DFT results

r²SCAN predicts that the (-143) surface plane of Ge3MgO7 in No. 2 has a γ_surf of 1.12 J m⁻².

GGA-PBEsol gives the (210) surface of Ti4Ta5W4Al3 in Fm-3m a γ_surf of 2.66 J m⁻².

r²SCAN predicts that the (01-14) surface plane of Ag2Ca4NaTe6 in No. 164 has a γ_surf of 0.36 J m⁻².

r²SCAN+D4 gives the (111) surface plane of AlH3Mo3N8OSi2 in No. 8 (remark: may be polar) a γ_surf of 3.11 J m⁻².

GGA-PBEsol gives the (001) surface plane of LaNiRu in No. 74 (no spin) a γ_surf of 1.59 J m⁻².

r²SCAN gives the (120) surface plane of AgCdMgSe4Tl in No. 17 a γ_surf of 0.36 J m⁻².

r²SCAN predicts that the (001) surface of Ni2Pd4Pt3 in I4/mmm has a γ_surf of 1.73 J m⁻².

r²SCAN predicts that the (111) surface plane of O12ScY7 in No. 15 has a γ_surf of 1.07 J m⁻².